[r2SCAN+rVV10] a free-standing (010) film of 6 cation layers cut from monoclinic (P21/c) Hf0.5Zr0.5O2, Hf and Zr in alternate planes, with 1 × (O replaced by NH) on each face per 27 Å² cell (remark: not checked against measurements): mean bond length of NH bound to 2 cations (at the surface) = 2.07 Å, mean Bader charge of NH bound to 2 cations (at the surface) = -1.15 e, mean bond length of O bound to 2 cations (at the surface) = 1.98 Å, mean Bader charge of O bound to 2 cations (at the surface) = -1.25 e, mean bond length of O bound to 4 cations (at the surface) = 2.22 Å, mean Bader charge of O bound to 4 cations (at the surface) = -1.38 e
[r2SCAN+rVV10] a free-standing (100) film of 6 cation layers cut from polar orthorhombic (Pca21) HfO2, polar axis c, with 1 × (O replaced by NH) on each face per 25 Å² cell (remark: not checked against measurements): mean bond length of NH bound to 2 cations (at the surface) = 2.10 Å, mean Bader charge of NH bound to 2 cations (at the surface) = -1.16 e, mean bond length of O bound to 2 cations (at the surface) = 2.00 Å, mean Bader charge of O bound to 2 cations (at the surface) = -1.28 e, mean bond length of O bound to 3 cations (at the surface) = 2.06 Å, mean Bader charge of O bound to 3 cations (at the surface) = -1.30 e